Computed values

Mg2SnHg2Se5 (R3m) / OFR2 / D(E) averaged from about 0.2 eV below to about 0.2 eV above EF 0.160 states/eV per atom
rhombohedral W5Mo2 (R-3m) / WC / D(E) averaged from about 0.2 eV below to about 0.2 eV above EF 0.519 states/eV per atom
orthorhombic ZnRu4Ni2Hf (Amm2), -2.25% biaxial (001) strain at constant perpendicular cell length / DFT-r2SCAN / D(E) averaged from about 0.2 eV below to about 0.2 eV above EF 0.846 states/eV per atom / energy difference ΔE with respect to the unstrained lattice 23.74 meV atom⁻¹ / avg. in-plane stress (+ = tension) -13.14 GPa
monoclinic WCaAs3 (C2/m), keeping the BaWAs3 lattice / DFT-r2SCAN / D(E) averaged from about 0.2 eV below to about 0.2 eV above EF 0.406 states/eV per atom
tetragonal AlAuTa2 (I4/mmm) / DFT-PBEsol / D(E) averaged from about 0.2 eV below to about 0.2 eV above EF 0.559 states/eV per atom / mean Fermi speed 4.672 10⁵ m/s / GH 54.35 GPa / Young's modulus (Voigt–Reuss–Hill average) 149.1 GPa / elastic stiffness c11 226.3 GPa / elastic stiffness c12 216.1 GPa
CoRuP2 (P21/m), -0.5% uniaxial strain along [010] / vdW-DF2 / D(E) averaged from about 0.2 eV below to about 0.2 eV above EF 0.379 states/eV per atom
tetragonal PdPtCo6 (P4/mmm), uniaxially strained by +2.4% along [110] / r²SCAN-L / D(E) averaged from about 0.2 eV below to about 0.2 eV above EF 1.008 states/eV per atom / spin polarization near the Fermi level -72.29 % / highest spin moment of any atom 1.857 Bohr magnetons
CaCoGe (C2/m), at 6 GPa / AM05 / D(E) averaged from about 0.2 eV below to about 0.2 eV above EF 0.665 states/eV per atom / enthalpy with the P4/nmm phase taken as zero 128.6 meV atom⁻¹
trigonal PtTiSe2Te2 (P3m1), uniaxially strained by +1.5% along [1-100] / rev-vdW-DF2 / D(E) averaged from about 0.2 eV below to about 0.2 eV above EF 0.469 states/eV per atom / energy difference ΔE with respect to the unstrained lattice 1.410 meV atom⁻¹ / axial stress under uniaxial loading (tensile positive) 1.204 GPa
Sb2NaTe4 (P3m1) / r²SCAN+rVV10 / D(E) averaged from about 0.2 eV below to about 0.2 eV above EF 0.448 states/eV per atom
tetragonal TaPb2O4 (I4/mmm) / DFT-PBEsol / D(E) averaged from about 0.2 eV below to about 0.2 eV above EF 0.374 states/eV per atom
monoclinic VP4 (C2/c), +1.5% biaxial (100) strain at constant perpendicular cell length / DFT (LDA) / D(E) averaged from about 0.2 eV below to about 0.2 eV above EF 0.506 states/eV per atom